gas-phase EI fragmentation pathway O3 + e⁻ → O2 + O⁺ + 2e⁻, parent molecule: ozone | PBE0-D3(BJ)//ωB97X-D3(BJ) (remark: the double hybrid and the other functionals disagree) | thermodynamic threshold energy at 0 K 14.52 eV